DFT results

crystal  symmetry  method  remark  bulk modulus divided by modulus of rigidity  vl [km/s]  transverse wave speed cT [km/s]  vm [km/s]  Debye temperature [K]  glass limit of κ_lat [W m⁻¹ K⁻¹]
AgSbTeSe  P4/mmm  r²SCAN+rVV10  metallic, and in good metals electrons carry most of the heat  2.85  3.71  1.82  2.04  206  0.47
double perovskite LiLa2IrO6  -  r²SCAN  -  2.07  4.76  2.58  2.88  371  1.0
Mg2MnNbO6  P1  r²SCAN+U  -  1.91  7.87  4.37  4.87  659  1.9
Sc8CoAu2  C2/m  r²SCAN  metallic, and in good metals electrons carry most of the heat  1.89  4.71  2.62  2.92  316  0.73
Ni8ZnP2  P-1  r²SCAN  metallic, and in good metals electrons carry most of the heat  3.57  5.78  2.61  2.95  395  1.2
CaBe2P2  P-3m1  r²SCAN  -  1.30  8.33  5.13  5.66  669  1.6
V6O5F19  P1  r²SCAN+U+rVV10  -  1.19  4.31  2.71  2.98  389  1.0
Au4SnBi2Sb  I4/mmm  r²SCAN+rVV10  metallic, and in good metals electrons carry most of the heat  4.67  3.02  1.23  1.39  144  0.37
RbCu2TaTe4  Ama2  r²SCAN+rVV10  -  2.55  2.43  1.23  1.38  131  0.28
SrSc2Te4  Cmcm  r²SCAN+rVV10  -  2.00  3.93  2.15  2.40  228  0.47
SrBiAuSe3  P21/m  r²SCAN+rVV10  metallic, and in good metals electrons carry most of the heat  2.30  3.14  1.65  1.84  185  0.41
MgMo2O5  Cmcm  r²SCAN+U  -  2.81  7.10  3.49  3.92  502  1.4
alpha-KHF2  I4/mcm  r²SCAN  -  1.99  4.66  2.56  2.85  358  0.97
PdF4  Fdd2  r²SCAN  -  1.87  3.75  2.09  2.33  299  0.82
Zr6CoIn2  P-62m  r²SCAN  metallic, and in good metals electrons carry most of the heat  2.04  4.93  2.68  2.99  320  0.74
La2Rh3PdIn2  P3m1  r²SCAN  metallic, and in good metals electrons carry most of the heat  2.84  3.59  1.76  1.98  212  0.52
BaCo4Ge6  I-42m  r²SCAN  metallic, and in good metals electrons carry most of the heat  2.25  5.01  2.65  2.96  349  0.90
Y3PdAgAuIn3  P-6  r²SCAN  metallic, and in good metals electrons carry most of the heat  2.17  4.12  2.20  2.46  260  0.60
Ca3LaNi2  C2/m  r²SCAN+rVV10  metallic, and in good metals electrons carry most of the heat  2.09  3.55  1.92  2.14  208  0.44
Y8P4S3  C2/m  r²SCAN  metallic, and in good metals electrons carry most of the heat  1.52  6.03  3.57  3.95  412  0.90
SbN2Te2  C2/m  r²SCAN+rVV10  metallic, and in good metals electrons carry most of the heat  2.16  2.20  1.18  1.32  127  0.27
Zr3NiPt2Ga2Al  Amm2  r²SCAN  metallic, and in good metals electrons carry most of the heat  2.07  5.26  2.85  3.18  369  0.92
IrPt6Zn  C2/m  r²SCAN  metallic, and in good metals electrons carry most of the heat  3.29  4.30  2.00  2.25  273  0.76
MnAl2  I4_1/amd  r²SCAN  metallic, and in good metals electrons carry most of the heat  1.29  6.76  4.17  4.60  566  1.4
CeAcSbO2  I4mm  r²SCAN  metallic, and in good metals electrons carry most of the heat  1.90  3.57  1.99  2.21  232  0.52
NiPt3  P-6m2  r²SCAN  metallic, and in good metals electrons carry most of the heat  4.49  4.11  1.71  1.93  236  0.71
Ca2YSn9  P4/mmm  r²SCAN  metallic, and in good metals electrons carry most of the heat  2.09  3.69  1.99  2.22  223  0.48
La2MnO5  P2_1/c  r²SCAN+U  -  2.08  5.69  3.08  3.44  440  1.2
TiTa2Rh9  P4/mmm  r²SCAN  metallic, and in good metals electrons carry most of the heat  1.72  6.12  3.50  3.89  478  1.2
Mn2Te3  P21/m  r²SCAN  metallic, and in good metals electrons carry most of the heat  2.43  3.04  1.57  1.76  175  0.38
BaLa2BeO5  P2_1/c  r²SCAN  -  2.07  5.50  2.98  3.33  410  1.1
Zr2CoCu  P2_1/m  r²SCAN  metallic, and in good metals electrons carry most of the heat  3.58  4.76  2.15  2.42  281  0.76